Calculations on an ordered monolayer of the phosphonic acid C11H25O3P (R-PO(OH)2 → RPO3H* + H*, R = undecyl, H* on a surface anion) on bare SnO2(110) in the rutile structure with r2SCAN+rVV10 on rev-vdW-DF2 geometries (remark: not checked against measurements; sensitive to the slab's thickness; a small difference, which magnifies errors; at one density or more, not every molecule is bonded to the surface; at one density or more, a proton has passed between the heads, so the equation gives their average form) yield a reaction energy per additional molecule as coverage goes from 3.11 to 4.66 nm⁻² (negative if favourable) of -2.1 eV. Calculations on an ordered monolayer of the phosphonic acid C12H24F3O3P (R-PO(OH)2 → RPO3H* + ½ H2, R = 12,12,12-trifluorododecyl) on unfunctionalized RuAl(110) with r2SCAN+rVV10 on rev-vdW-DF2 geometries (remark: not checked against measurements; r2SCAN+rVV10's magnetism here may be an artefact; a small difference, which magnifies errors) yield a reaction energy per additional molecule as coverage goes from 3.19 to 3.99 nm⁻² (negative if favourable) of -2.7 eV. Calculations on an ordered monolayer of the amine C8H19N (R-NH2 → RNH2*, R = octyl) on Nb(110) (clean surface) with r2SCAN+rVV10 on rev-vdW-DF2 geometries (remark: not checked against measurements; a small difference, which magnifies errors) yield a reaction energy per additional molecule as coverage goes from 3.72 to 4.34 nm⁻² (negative if favourable) of -1.1 eV and a reaction energy per additional molecule as coverage goes from 4.34 to 5.21 nm⁻² (negative if favourable) of -1.2 eV. With BEEF-vdW on rev-vdW-DF2 geometries, we obtain for an ordered monolayer of C6H6O (R-OH → RO* + H*, R = phenyl, H* on a surface anion) on unfunctionalized AlN(10-10) (remark: not checked against measurements; a small difference, which magnifies errors) a reaction energy per additional molecule as coverage goes from 2.59 to 3.24 nm⁻² (negative if favourable) of -3.6 eV and a reaction energy per additional molecule as coverage goes from 3.24 to 4.32 nm⁻² (negative if favourable) of -2.0 eV. With r2SCAN+rVV10 on rev-vdW-DF2 geometries, we obtain for an ordered monolayer of the thiol C6H5F9S (R-SH → RS* + H*, R = 1H,1H,2H,2H-perfluorohexyl, H* on a surface anion) on HfO2(001) (monoclinic, clean surface) (remark: not checked against measurements; the surface may rebuild to a lower form; a small difference, which magnifies errors; at one density or more, includes a rearrangement of the surface) a reaction energy per additional molecule as coverage goes from 1.90 to 2.53 nm⁻² (negative if favourable) of -1.6 eV. With optB88-vdW on rev-vdW-DF2 geometries, we obtain for an ordered monolayer of the phosphonic acid C10H6F17O3P (R-PO(OH)2 → RPO3H* + ½ H2, R = 1H,1H,2H,2H-perfluorodecyl) on bare WC(0001), ending in W (remark: not checked against measurements; a small difference, which magnifies errors) a reaction energy per additional molecule as coverage goes from 2.28 to 2.73 nm⁻² (negative if favourable) of -4.2 eV and a reaction energy per additional molecule as coverage goes from 2.73 to 3.42 nm⁻² (negative if favourable) of -4.6 eV. Calculations on an ordered monolayer of the amine C6H7N (R-NH2 → RNH2*, R = phenyl) on bare Ir(111) with r2SCAN+rVV10 on rev-vdW-DF2 geometries (remark: not checked against measurements; a thicker slab probably binds a little more strongly; a small difference, which magnifies errors; at one density or more, not every molecule is bonded to the surface) yield a reaction energy per additional molecule as coverage goes from 3.93 to 4.49 nm⁻² (negative if favourable) of -0.4 eV and a reaction energy per additional molecule as coverage goes from 4.49 to 5.24 nm⁻² (negative if favourable) of -0.1 eV. With optB88-vdW on rev-vdW-DF2 geometries, we obtain for an ordered monolayer of the carboxylic acid C12H25NO2 (R-COOH → RCOO* + ½ H2, R = 11-aminoundecyl) on Ru(0001) (clean surface) (remark: not checked against measurements; a small difference, which magnifies errors) a reaction energy per additional molecule as coverage goes from 3.97 to 4.54 nm⁻² (negative if favourable) of -2.8 eV and a reaction energy per additional molecule as coverage goes from 4.54 to 5.29 nm⁻² (negative if favourable) of -2.4 eV. Calculations on an ordered monolayer of the thiol C11H25NS (R-SH → RS* + ½ H2, R = 11-aminoundecyl) on Al(111) (clean surface) with rev-vdW-DF2 (remark: not checked against measurements; a thicker slab binds a little more weakly; a small difference, which magnifies errors) yield a reaction energy per additional molecule as coverage goes from 3.63 to 4.15 nm⁻² (negative if favourable) of -1.7 eV and a reaction energy per additional molecule as coverage goes from 4.15 to 4.84 nm⁻² (negative if favourable) of -1.9 eV. Calculations on an ordered monolayer of the alcohol C18H38O (R-OH → RO* + H*, R = octadecyl, H* on a surface anion) on clean (1-102) facet of α-phase Al2O3 with r2SCAN+rVV10 on rev-vdW-DF2 geometries (remark: not checked against measurements; a small difference, which magnifies errors) yield a reaction energy per additional molecule as coverage goes from 2.74 to 4.11 nm⁻² (negative if favourable) of -3.9 eV. With BEEF-vdW on rev-vdW-DF2 geometries, we obtain for an ordered monolayer of the phosphonic acid C8H19O3P (R-PO(OH)2 → RPO3H* + ½ H2, R = octyl) on Pt(111) (clean surface) (remark: not checked against measurements; a small difference, which magnifies errors; at one density or more, includes a rearrangement of the surface) a reaction energy per additional molecule as coverage goes from 3.75 to 4.28 nm⁻² (negative if favourable) of -0.1 eV and a reaction energy per additional molecule as coverage goes from 4.28 to 5.00 nm⁻² (negative if favourable) of 0.0 eV. Calculations on an ordered monolayer of the carboxylic acid C7H6O2 (R-COOH → RCOO* + ½ H2, R = phenyl) on bare TiC(100) with rev-vdW-DF2 (remark: not checked against measurements; a small difference, which magnifies errors) yield a reaction energy per additional molecule as coverage goes from 3.06 to 3.57 nm⁻² (negative if favourable) of -1.6 eV and a reaction energy per additional molecule as coverage goes from 3.57 to 4.29 nm⁻² (negative if favourable) of -1.7 eV. Calculations on an ordered monolayer of the phosphonic acid C6H7O3P (R-PO(OH)2 → RPO3H* + ½ H2, R = phenyl) on bare θ-TaN(0001), ending in Ta with optB88-vdW on rev-vdW-DF2 geometries (remark: not checked against measurements; the uncoated surface has a lower, rebuilt form; a small difference, which magnifies errors; at one density or more, not every molecule is bonded to the surface; at one density or more, a ring has leant over, and binds through its carbons; at one density or more, a proton has passed between the heads, so the equation gives their average form; at one density or more, a packing that reacted further is lower, so the layer may not last) yield a reaction energy per additional molecule as coverage goes from 3.36 to 3.84 nm⁻² (negative if favourable) of -6.5 eV. Calculations on an ordered monolayer of the carboxylic acid C7H6O2 (R-COOH → RCOO* + ½ H2, R = phenyl) on unfunctionalized NiAl(110) with BEEF-vdW on rev-vdW-DF2 geometries (remark: not checked against measurements; a small difference, which magnifies errors) yield a reaction energy per additional molecule as coverage goes from 3.46 to 4.33 nm⁻² (negative if favourable) of -2.1 eV. Calculations on an ordered monolayer of the phosphonic acid C10H6F17O3P (R-PO(OH)2 → RPO3H* + H*, R = 1H,1H,2H,2H-perfluorodecyl, H* on a surface anion) on bare tetragonal SrTiO3(001), SrO-ended with optB88-vdW on rev-vdW-DF2 geometries (remark: not checked against measurements; a small difference, which magnifies errors; at one density or more, protons moved, so the layer isn't quite the equation's product; at one density or more, includes a rearrangement of the surface) yield a reaction energy per additional molecule as coverage goes from 1.65 to 2.20 nm⁻² (negative if favourable) of -4.5 eV and a reaction energy per additional molecule as coverage goes from 2.20 to 3.30 nm⁻² (negative if favourable) of -3.7 eV. Calculations on an ordered monolayer of the phosphonic acid C10H6F17O3P (R-PO(OH)2 → RPO3H* + H*, R = 1H,1H,2H,2H-perfluorodecyl, H* on a surface anion) on clean wurtzite ZnO(10-10) slab with r2SCAN+rVV10 on rev-vdW-DF2 geometries (remark: not checked against measurements; a small difference, which magnifies errors) yield a reaction energy per additional molecule as coverage goes from 1.99 to 2.39 nm⁻² (negative if favourable) of -4.8 eV and a reaction energy per additional molecule as coverage goes from 2.39 to 2.98 nm⁻² (negative if favourable) of -4.5 eV. Calculations on an ordered monolayer of the amine C6H7N (R-NH2 → RNH2*, R = phenyl) on Ni(111) (clean surface) with BEEF-vdW on rev-vdW-DF2 geometries (remark: not checked against measurements; a small difference, which magnifies errors) yield a reaction energy per additional molecule as coverage goes from 3.21 to 3.85 nm⁻² (negative if favourable) of -0.2 eV and a reaction energy per additional molecule as coverage goes from 3.85 to 4.81 nm⁻² (negative if favourable) of 1.0 eV.